Calculations on Ir single atom on defective free-standing 1H-MoSe2 monolayer with a seven-atom vacancy (1 Mo + its 6 Se neighbours) with r²SCAN+rVV10 (remark: this method missed its lab check; includes a lasting relaxation of the sheet; the empty opening is metastable) yield an E_b at the lowest-energy site, relative to the free atom (positive = bound) of 8.55 eV, a most favorable site energy measured from bulk iridium of -0.97 eV and an energy at the global minimum site vs. adatom on the pristine sheet of -5.65 eV.
Calculations on one Re atom on a perfect, vacancy-free 1H-MoS2 ML sheet (freestanding) with r²SCAN+rVV10 (remark: this method missed its lab check; a second code binds it more weakly; a lower state that displaces an atom of the sheet isn't counted) yield an E_b at the lowest-energy site, relative to the free atom (positive = bound) of 2.69 eV.
With RPBE on r²SCAN+rVV10 geometries, we obtain for lone molybdenum atom on a free-standing one-layer 1H-WSe2 membrane with a small pore of two neighbouring missing Se columns (remark: the same calculation in r2SCAN+rVV10 missed its lab check) an E_b at the lowest-energy site, relative to the free atom (positive = bound) of 4.06 eV, an E_TS (through-sheet penetration, free atom = 0) of -2.74 eV, an energy at the global minimum site vs. adatom on the pristine sheet of -3.81 eV and a saddle-point energy for permeation through the sheet, relative to an adatom on the pristine sheet of -2.49 eV.
Calculations on one H atom on free-standing monolayer 1H-WS2 with one S vacancy in the upper face with r²SCAN+rVV10 (remark: barely checked against measurements) yield an E_b (most stable site, vs. free atom, positive when bound) of 2.50 eV and an energy relative to ½ H2 (at its deepest site) of -0.17 eV.
Calculations on a pair of boron and hydrogen interstitials in cubic Cu (No. 225) (108-site supercell, B–H distance 4.37 Å, no shared host neighbors, B coordinated by 6 Cu and H by 6 Cu) with PBEsol on rescaled r²SCAN geometries (remark: not checked against measurements; the lone B has another site of nearly the same energy) yield a binding energy (positive for attraction) of 0.011 eV.
Calculations on one Ru atom on free-standing monolayer 1H-WSe2 with one Se vacancy in the upper face with RPBE on r²SCAN+rVV10 geometries (remark: the same calculation in r2SCAN+rVV10 missed its lab check) yield an E_b at the lowest-energy site, relative to the free atom (positive = bound) of 4.06 eV, an E_TS (through-sheet penetration, free atom = 0) of -0.65 eV, an energy at the global minimum site vs. adatom on the pristine sheet of -2.45 eV and a saddle-point energy for permeation through the sheet, relative to an adatom on the pristine sheet of 0.95 eV.
Calculations on lone sodium adatom on suspended monolayer 1H-MoSe2 with one oxygen dopant replacing an Se atom of the upper face with RPBE on r²SCAN+rVV10 geometries (remark: the same calculation in r2SCAN+rVV10 missed its lab check) yield an E_b at the lowest-energy site, relative to the free atom (positive = bound) of 1.00 eV, an E_TS (through-sheet penetration, free atom = 0) of 4.34 eV, an energy at the global minimum site vs. adatom on the pristine sheet of -0.46 eV and a saddle-point energy for permeation through the sheet, relative to an adatom on the pristine sheet of 4.89 eV.
With rev-vdW-DF2 on r²SCAN+rVV10 geometries, we obtain for lone calcium adatom on suspended monolayer 1H-WSe2 with a tungsten monovacancy (remark: the same calculation in r2SCAN+rVV10 missed its lab check) an E_b at the lowest-energy site, relative to the free atom (positive = bound) of 5.48 eV, an E_TS (through-sheet penetration, free atom = 0) of -3.04 eV, an energy at the global minimum site vs. adatom on the pristine sheet of -4.83 eV and a saddle-point energy for permeation through the sheet, relative to an adatom on the pristine sheet of -2.40 eV.
Calculations on one cesium atom on an unsupported, defect-free monolayer of GaS with HSE06+rVV10 on r²SCAN+rVV10 geometries (remark: the same calculation in r2SCAN+rVV10 missed its lab check) yield an E_b at the lowest-energy site, relative to the free atom (positive = bound) of 1.45 eV and an E_TS (through-sheet penetration, free atom = 0) of 4.41 eV.
With DFT (r2SCAN), we obtain for the N_i-O_Ir defect pair (O off-center) in cubic Ir (No. 225) (supercell size: 108 sites) (remark: not checked against measurements; may include binding to the vacancy beside O; the interaction reaches far, so further shells and periodic images may matter) a binding energy of the lowest-energy configuration found (positive = attractive) of 0.812 eV.
With RPBE on r²SCAN+rVV10 geometries, we obtain for one Ru atom on free-standing single-layer trigonal-prismatic (1H) MoS2 with one top-face S vacancy, at 2% biaxial tensile strain (remark: the same calculation in r2SCAN+rVV10 missed its lab check) an E_b at the lowest-energy site, relative to the free atom (positive = bound) of 4.10 eV, an E_TS (through-sheet penetration, free atom = 0) of -0.95 eV, an energy at the global minimum site vs. adatom on the pristine sheet of -1.74 eV and a saddle-point energy for permeation through the sheet, relative to an adatom on the pristine sheet of 1.41 eV.
With HSE06+rVV10 on r²SCAN+rVV10 geometries, we obtain for lone magnesium adatom on suspended monolayer 1H-MoSe2 with a molybdenum monovacancy (remark: the same calculation in r2SCAN+rVV10 missed its lab check) an E_b at the lowest-energy site, relative to the free atom (positive = bound) of 5.21 eV and an energy at the global minimum site vs. adatom on the pristine sheet of -4.82 eV.